Calculations on In₃Ga₄P₃As₄ (space group R3m) with HSE06 yield a calculated largest spacing between adjacent energy levels near the Fermi level of 0.698 eV and a calculated HOMO-LUMO gap of 0.698 eV.